Computed values

At the ωB97X-D3(BJ) level, the pre-reaction complex of the gas-phase protolysis TiBr4 + CH3CH(CH3)OH → Ti(CH3CH(CH3)O)Br3 + HBr (singlet spin state) shows an interatomic distance R(Ti-Br) for the bond cleaved during the reaction of 2.38 Å, a Mayer bond order of the Ti–Br bond broken in the reaction of 1.05, an interatomic distance R(H-O) for the bond cleaved during the reaction of 0.97 Å, a Mayer bond order of the H–O bond broken in the reaction of 0.93, a Ti-O bond distance (bond that forms during the reaction) of 2.17 Å and a Mayer bond order for the titanium–oxygen bond established in the course of the reaction of 0.33. According to r2SCAN+rVV10, polar orthorhombic (Pca21) HfO2 with La on 6.25% of the cation sites and compensating vacancies on 1.56% of the O sites ((001) film at -3% biaxial strain, one quasi-random Hf30La2O63 cell) has a mean Z* of La of 4.34 e, a mean Z* of Hf of 5.18 e and a mean Z* of O of -2.61 e. At the DFT (PBEsol) level, Al-doped tetragonal (P42/nmc) HfO2 with Al on 6.25% of cation sites and compensating vacancies on 1.56% of O sites (on a (001) polar-phase template at -3% epitaxial strain, in its own energetically favored orientation, one Hf30Al2O63 quasirandom configuration) (remark: not checked against measurements; the tetragonal cell is distorted, and is tetragonal only on average) shows an average high-frequency dielectric constant ε_∞ of 5.02. At the HSE06 on r2SCAN geometries level, a Ga atom (bonded to 4 O; 3.32 Å from the defect) at an O vacancy holding two H (charge 0; as two H on metals; the missing O was bonded to 3 In and 1 Zn; nearest metals In at 2.1 Å, In at 2.3 Å, Zn at 2.3 Å, In at 2.4 Å and Zn at 2.9 Å) in amorphous InGaZnO4 (remark: such values missed their lab check; a learned potential made the glass; includes a lasting rearrangement of the glass) shows a gallium-71 quadrupolar coupling C_Q of 20.0 MHz. According to r2SCAN on r2SCAN+rVV10 geometries, an F atom (in C4F3; bonded to C; F-C 1.34 Å) of reacted hexafluorobutadiene (split into 3 × F (on Al and Ru) and C4F3 (on Al and Ru)) on clean (110) surface of RuAl (surface concentration Γ = 1.00 nm⁻²) (remark: other products may be lower) has a F Bader charge (ground state) of -0.65 e, a final-state Bader charge of F, including the core-hole charge of 0.03 e and a Bader electrons gained by the adsorbate upon core-hole creation (overestimates the charge transfer) of 0.76. At the scalar-relativistic r2SCAN level, a neutral C atom interacting with a neutral Cu atom in vacuum (lowest electronic state found, interaction energy divided by the bare nuclear Coulomb repulsion) (remark: not checked against measurements) shows a screening function at r = 0.125 Å of 0.422, a screening function at r = 0.15 Å of 0.367, a screening function at r = 0.2 Å of 0.277, a screening function at r = 0.25 Å of 0.213, a screening function at r = 0.3 Å of 0.169 and a screening function at r = 0.35 Å of 0.137. According to PBEsol (partly with r2SCAN force constants) + T-matrix and Boltzmann transport, an Ag atom occupying a Si lattice site (Ag_Si) in 4H-SiC [#186] (polytype 4H, site Si(h), charge state 0, 3 unpaired e⁻, defect conc. 1E20/cm³) (remark: the same calculation in r2SCAN missed its lab check; leaves out scattering by the defect's spin or reorientation; from a small supercell, whose images affect the defect strongly) has an average inverse phonon lifetime due to defects at 2 THz of 1.8 ns⁻¹, an average inverse phonon lifetime due to defects at 3 THz of 51 ns⁻¹, an average inverse phonon lifetime due to defects at 4 THz of 450 ns⁻¹, an average inverse phonon lifetime due to defects at 6 THz of 52 ns⁻¹, an average inverse phonon lifetime due to defects at 8 THz of 84 ns⁻¹ and an average inverse phonon lifetime due to defects at 12 THz of 100 ns⁻¹. At the RPBE//rev-vdW-DF2 level, the reaction HN(CH3)2* → N(CH3)2* + H* on Ru(0001) (remark: not checked against measurements) shows a reaction energy E_rxn, non-interacting separate adsorbates of 0.05 eV. At the r2SCAN+rVV10//rev-vdW-DF2 level, an adlayer of CH3C on Ni/Si-terminated NiSi(111) (1.16 nm² cell) (remark: not checked against measurements; the surface itself rearranges; at best metastable in rev-vdW-DF2; a forced packing, past saturation) shows a mean reaction energy per adsorbate for forming the adlayer from CH4(g) and H2(g), at 11.2 nm⁻² of 2.84 eV. At the r2SCAN ΔSCF level, an N atom (bonded to 5 Ti at 1.98 to 2.44 Å; 2.7 Å from the defect's centre; in the electrode's outer plane) at interstitial O (1.9 Å into the amorphous ZrO2 from the electrode's outer plane) in a stack of amorphous ZrO2 film with TiN(001) top and bottom electrodes and 5.2 × 10¹⁴ cm⁻² of extra oxygen (remark: atoms' shifts narrowly missed their lab check; one small model of the interface; includes a wider rearrangement of the stack) shows a N 1s XPS peak position in binding energy (E_F = 0, calibrated to one measured peak) of 396.06 eV and a N 1s core-level shift (CLS) referenced to the mean binding energy within the electrode in the absence of the defect of -1.22 eV. At the HSE06 hybrid DFT level, an In atom occupying a Pb lattice site (In_Pb) in tetragonal TiPbO3 [#99] (remark: the host's gap is unsure; not checked against measurements) shows a (+1/-1) thermodynamic transition level above the valence band edge of 2.05 eV and a (+1/-1) thermodynamic transition level below the conduction band edge of 1.10 eV. According to LAK on r2SCAN geometries, an O vacancy (charge +1) in amorphous Ga2O3 (remark: not checked against measurements; a learned potential made the glass; such forms are almost never the stable ones; some sites may ionize in a larger cell; some sites aren't minima in HSE06) has a standard deviation σ of the entire electron paramagnetic resonance spectrum due to indium, gallium and hydrogen hyperfine splittings, mean of 35 sites of 113.4 mT, a square root of the second central moment of the full In, Ga and H EPR hyperfine pattern, minimum over 35 sites of 53.6 mT, a largest overall EPR linewidth (standard deviation) from In, Ga and H hyperfine interactions across 35 sites of 218.8 mT and a 1σ spread over 35 sites in the rms width of the full EPR spectrum due to In, Ga and H hyperfine splittings of 40.2 mT.